Task: estimate the DFT (PBEsol) result for a neutral Y vacancy in C14 Mg2Y [P63/mmc] (36-atom cell).
Answer: average outward breathing displacement of the defect's nearest neighbours 0.021 Å and greatest distance moved by any host atom 0.054 Å

Q: What does DFT-LDA give for a substitutional Se impurity at the Br site in RbBr [P4/mmm, No. 123] (6.25% Se doping, +1% biaxial strain in the (001) plane)?
A: The total spin moment per cell is 0.996 μ_B and the largest local spin magnetic moment μ_spin is 0.445 μ_B.

Task: estimate the DFT-LDA result for a neutral Al antisite on the As site (site 3 of 6) in AlGa₄InAs₆ [P3m1, No. 156] (periodic cell with 36 atoms).
Answer: total spin moment per cell 0.000 μ_B and largest local spin magnetic moment μ_spin 0.000 μ_B

Q: What does DFT (PBE) give for CrTiO₄ [Cmmm, No. 65]?
A: The length of lattice vector a is 6.450 Å, the length of lattice vector b is 6.482 Å, the c-axis length is 2.935 Å, the mass density is 4.435 g/cm3, the average distance from each atom to its closest neighbor is 1.929 Å and the shortest interatomic distance is 1.913 Å.